MgZr4Cu [P4/mmm] by LDA (VWN) → density of states N(E) averaged over approximately EF ± 0.4 eV 0.879 states/eV per atom